According to GW (G₀W₀@r2SCAN), Zn2Mg2SeTe3 (space group R3m) (+2% uniaxial strain along [11-20], other dimensions held) has a calculated smallest direct gap of 2.671 eV.